DFT results

Calculations on Br4 F1 Pu2 (R-3m, #166) with r²SCAN+U yield a site moments (Pu) of 4.70 μB.

Calculations on CaMgBi2 (I4/mmm) with r²SCAN+rVV10 yield a permittivity at 633 nm (ε1) of 11 and a permittivity at 633 nm (ε2) of 5.1.